{"formula": "CaAg2Sn3", "sg": "P6/mmm", "case": "on the lattice of BaAg2Sn3", "xc": "DFT-PBEsol", "mean NN distance [Å]": 3.026, "⟨d_NN⟩ (Ca site, 18-fold coordination) [Å]": 3.814}